First-principles data

Calculations on titanium substituting for zirconium in Hf2 N4 Nb1 Zr1 in P$\bar{6}$m2 (site fraction 1/4) with HSE06 hybrid DFT yield an electronic DOS in a window of about ±0.4 eV centered on the Fermi energy of 0.287 states/eV per atom.

With DD-PBE0, we obtain for a neutral Sb-on-As antisite (site 1 of 2) in In4Al4As3Sb5 in Cm (32-atom cell) a calculated max. energy gap near E$_{F}$ of 0.690 eV and a calculated ε(lowest unoccupied) − ε(highest occupied) of 0.690 eV.

Calculations on chlorine substituting for oxygen (site 3 of 4) in ordered Mg$_{0.5}$Zn$_{0.5}$O in Cmmm (site fraction 1/12) with r2SCAN meta-GGA yield a substitution energy E$_{sub}$ of 5.35 eV.

With WC, we obtain for selenium substituting for sulfur (next to 3 W) in a sheet of S8 Sn1 Ta1 W2 (site fraction 1/32) a work function of 5.82 eV.

Calculations on a neutral fluorine vacancy (2-fold site) in F5 Na1 Nb1 O1 Rb2 in I4mm (30-atom host supercell) with HSE06 hybrid DFT (remark: doubtful: the average over energy may be far from the value at the Fermi level itself, and can even change the other way) yield an electronic DOS in a window of about ±0.4 eV centered on the Fermi energy of 0.286 states/eV per atom.

Calculations on the (11-20) surface of ZnGa4As4S in R3m (6.0 Å film) with HSE06 hybrid DFT yield an electron affinity (EA) of 4.49 eV.

Calculations on phosphorus substituting for carbon (site 1 of 4) in ordered Hf$_{0.875}$Ti$_{0.125}$C in P4/mmm (site fraction 1/16) with rVV10 (remark: doubtful: it includes the strain energy of another functional's geometry) yield a substitution energy E$_{sub}$ of 0.82 eV.

With optB88-vdW, we obtain for the (1 0 1) surface plane of Ge1 Hf2 in I4/mcm (10.2 Å slab) an electronic DOS in a window of about ±0.2 eV centered on the Fermi energy of 0.664 states/eV per atom.

With WC, we obtain for the (11$\bar{2}$0) surface plane of C2 Ge1 S1 Zr4 in P$\bar{6}$m2 (8.4 Å slab) a work function of 2.83 eV.

Calculations on La substituting for Ba in BaPd2InAl in Cmme (1 in 6) with r2SCAN meta-GGA yield a unit cell dimension a of 6.543 angstrom, a b of 6.522 angstrom, a unit-cell edge length c of 10.56 angstrom, a ⟨d$_{NN}$⟩ (dopant site, 17-fold coordination) of 3.472 angstrom and a change in cell volume per atom of -1.337 %.

With DFT (PBEsol), we obtain for K1 Na2 Ni1 O2 in I4/mmm a spin polarization ratio near the Fermi energy of -97.56 % and a maximum local spin moment of 0.728 μ_B.

With DFT-LDA, we obtain for the (11$\bar{2}$0) surface plane of Ag3 In1 Mg2 in P$\bar{3}$m1 (4.7 Å slab) (remark: doubtful: it includes the strain energy of another functional's geometry) a surface formation energy of 0.93 J/m^2.

Calculations on a (101)-oriented film of Ag2 In1 Sr2 (~9 Å thick, indexed on the ordered crystal's axes) with HISS yield a calculated band gap E$_{g}$ of 0.00 eV.

Calculations on Mg1 Pd2 in Pnma with PET-OMat-S (machine-learned potential) yield a V/N of 15.8 Å³ per atom.

Calculations on the (11$\bar{2}$0) surface plane of Al2 C2 Nb1 Zr3 in P3m1 (8.1 Å slab) with r2SCAN meta-GGA yield an electronic DOS in a window of about ±0.2 eV centered on the Fermi energy of 0.558 states/eV per atom.

Calculations on Zn substituting for Cr (site 1 of 2) in MnCr2TiSe6 in R3 (1 in 6) with SCAN+rVV10 yield a net spin magnetic moment per cell of 1 μ_B and a maximum local spin moment of 4.170 μ_B.

With optB88-vdW, we obtain for Ba substituting for Sr in SrZn2Al6 in P4/mmm (1 in 4) (remark: doubtful: it includes the strain energy of another functional's geometry) a substitution energy E$_{sub}$ of 0.30 eV.

Calculations on Sc substituting for Ir in IrGe4 in P3121 (16.7% Sc) with r²SCAN+SOC yield an electronic DOS in a window of about ±0.4 eV centered on the Fermi energy of 0.293 states/eV per atom.

Calculations on the (110) surface of Ba5AgZn4 in P4/mmm (5.7 Å film) with DFT (PBEsol) yield a work function of 2.40 eV.

With DFT (PBEsol), we obtain for Ag1 Pd6 Sb1 in P4/mmm an electronic DOS in a window of about ±0.4 eV centered on the Fermi energy of 0.792 states/eV per atom.

Calculations on V14PdIr in Pm-3m with DFT (PBEsol) (remark: doubtful: the average over energy may be far from the value at the Fermi level itself, and can even change the other way) yield an electronic DOS in a window of about ±0.4 eV centered on the Fermi energy of 1.167 states/eV per atom.

With WC, we obtain for Al1 Co2 Cu2 Ta1 in Imm2 (remark: doubtful: it includes the strain energy of another functional's geometry) an enthalpy of mixing ΔH$_{mix}$ from the F$\bar{4}$3m end members TaAlCo$_{4}$ and TaAlCu$_{4}$ of -0.814 meV per atom.

With HSE06 hybrid DFT, we obtain for Pt substituting for V in ZnV2O4 in Fd-3m (1 in 8) (remark: not the ground state) a substitution energy E$_{sub}$ of 6.32 eV.

Calculations on In2 Ir1 O6 in Pnnm with MACE-MPA-0 (machine-learned potential) yield an E$_{f}$ of -1.25 eV/atom.